DFT results

[DFT-LDA] KLiCdS2 [#119]: CBM effective mass = 0.23 m_e
[r2SCAN meta-GGA] LuAlSi2O7 [#5]: mean electronic dielectric constant ε_∞ = 3.083, isotropically averaged refractive index n(λ → ∞) = 1.756
[HSEsol] anti-CdI2-type Ta2C: DOS within ~0.2 eV of E_F = 0.201 states/eV per atom
[DFT (PBEsol)] LiInTe2 [#164]: lowest optical-branch frequency at the BZ center (negative for an imaginary mode) = 86.63 cm^-1
[optB88-vdW] Ta2WTiC4 [#65]: DOS within ~0.2 eV of E_F = 0.326 states/eV per atom
[HSE06+D3(BJ)] PtTiNb2S8 [#156]: DOS within ~0.4 eV of E_F = 0.285 states/eV per atom
[r2SCAN meta-GGA] LaAgCdSb2 [#156], +4.5% shear strain between [11-20] and [1-100]: lowest optical-branch frequency at the BZ center (negative for an imaginary mode) = 41.84 cm^-1
[HSEsol] LiNbIrGa [#216]: theoretical direct gap E_g,dir = 1.733 eV